Calculated properties

LDA predicts that orthorhombic MgIrRuMnC (Pmmm) (remark: not the ground state) has a total magnetic moment per atom of 0.43 μB per atom.
r²SCAN predicts that Fe4InGaN2 (P-6m2) has a total magnetic moment per atom of 0.65 μB per atom.
PBEsol+SOC gives rhombohedral Na₂RuBr₆ (R3̄) (at the lattice parameters of Ag₂RuBr₆) a total magnetic moment per atom of 0.22 μB per atom.
GGA-PBEsol gives WCrSi4C6 (P3m1) (+2.4% biaxial strain in the (0001) plane, other dimensions held) a total magnetic moment per atom of 0.17 μB per atom.
r²SCAN predicts that rhombohedral RuPt₂AgIr₄ (R3̄m) (at the lattice parameters of RuPt₂AgCu₄) has a total magnetic moment per atom of 0.45 μB per atom.
PBEsol+SOC predicts that tetragonal Rh₂CoAs (I4/mmm) has a total magnetic moment per atom of 0.51 μB per atom.
LDA gives cubic VCo₂Ge (Fm3̄m) a total magnetic moment per atom of 0.49 μB per atom.
GGA-PBEsol predicts that trigonal CaMn₂Sb₂ (P3̄m1) (remark: not the ground state; doubtful) has a total magnetic moment per atom of 1.22 μB per atom.
r²SCAN gives rhombohedral DyPo (R3̄m) a total magnetic moment per atom of 0.00 μB per atom.
LDA predicts that tetragonal ZrMnRh₂ (P4/mmm) has a total magnetic moment per atom of 0.00 μB per atom.
vdW-DF-C09 gives monoclinic MoMnF₅ (C2/c) a total magnetic moment per atom of 0.29 μB per atom.
optB86b-vdW+SOC gives tetragonal VCo₂Pt (P4/mmm) (remark: doubtful) a total magnetic moment per atom of 0.21 μB per atom.
HSE gives HfNi6Zn (P-6m2) a total magnetic moment per atom of 0.21 μB per atom.
mBEEF gives tetragonal Co₄Cu₃ (I4/mmm) (uniaxial [100] strain of -3%) a total magnetic moment per atom of 0.99 μB per atom.
GGA-PBEsol predicts that orthorhombic Co₂Pt₂Ni (Imm2) has a total magnetic moment per atom of 0.98 μB per atom.
SCAN+rVV10 gives TiMnPt2 (P4/mmm) (remark: doubtful) a total magnetic moment per atom of 0.73 μB per atom.
PBEsol+U predicts that tetragonal Sr₂Mn₂OSe₂F₂ (I4/mmm) (FM state) has a total magnetic moment per atom of 1.11 μB per atom.
MS1 gives B2 MnPd (Pm-3m) (-2% biaxial strain in the (111) plane) (remark: not the ground state) a total magnetic moment per atom of 2.29 μB per atom.
LDA+U predicts that RbNa2MnO4 (I-4) has a total magnetic moment per atom of 0.25 μB per atom.
BEEF-vdW predicts that Ba2YFe3O8 (P4/mmm) has a total magnetic moment per atom of 0.92 μB per atom.
MVS gives RuBi6O12 (R-3) a total magnetic moment per atom of 0.11 μB per atom.
r2SCAN+rVV10 predicts that orthorhombic Ti₆Co₅Ir (Immm) has a total magnetic moment per atom of 0.45 μB per atom.
vdW-DF2 gives CoNi7 (I4/mmm) a total magnetic moment per atom of 0.72 μB per atom.
GGA-PBEsol gives orthorhombic TaWCo₃Al₃ (Pmm2) a total magnetic moment per atom of 0.09 μB per atom.
HISS predicts that MnFeRhGe (F-43m) (-0.8% biaxial strain in the (111) plane) (remark: doubtful: the run may have ended in a false, metastable or unconverged electronic or spin state) has a total magnetic moment per atom of 1.38 μB per atom.
revTPSS gives cubic VO (F4̄3m) (remark: not the ground state) a total magnetic moment per atom of 1.09 μB per atom.
LDA gives orthorhombic CoRhPtNi (Pmmm) a total magnetic moment per atom of 0.85 μB per atom.
GGA-PBEsol predicts that HfTa2CrC3 (R3m) (on the lattice of HfTa2NbC3) has a total magnetic moment per atom of 0.23 μB per atom.
HSE gives B20 CrGe (P2₁3) (uniaxial [111] strain of -0.75%) (remark: doubtful: the cell isn't fully relaxed) a total magnetic moment per atom of 1.25 μB per atom.
r²SCAN gives tetragonal Mn₃P (I4̄) (+1.6% axial strain along [001] at fixed cross-section) a total magnetic moment per atom of 2.38 μB per atom.
GGA-PBEsol predicts that VMnFeMg (P4/nmm) (remark: doubtful) has a total magnetic moment per atom of 0.45 μB per atom.
HSE predicts that monoclinic CoIn (C2/m) has a total magnetic moment per atom of 0.83 μB per atom.